Calculated properties

Compound; Symmetry; Theory; G [GPa]; Young's modulus [GPa]
Mg2Al2Se5; P-3m1; r²SCAN+rVV10; 22; 57
SrP; P-62m; r²SCAN; 29; 73
Sc2ZrOs2Cd; P4/mmm; r²SCAN; 67; 170
Ba3Lu2O6; I4/mmm; r²SCAN; 42; 111
Mg2CdZn2S5; I-4m2; r²SCAN; 24; 65
BaSm2CoO5; Immm; r²SCAN+U; 64; 165
NaSr3NbO6; R-3c; r²SCAN+rVV10; 59; 149
Ba6IrPd2; Pnnm; r²SCAN; 8; 21
Sr2ZnS3; Pnma; GGA-PBEsol; 32; 80
Sc2Te3; R-3c; r²SCAN; 26; 67
Y2ZrO5; Pnma; r²SCAN+rVV10; 107; 272
Mg3Nb2O8; Cmce; r²SCAN+rVV10; 61; 155